Computed values

* CoSF (001) surface [P2/m], terminated by S over Co, from the bulk band edges: r²SCAN VBM depth below vacuum 5.39 eV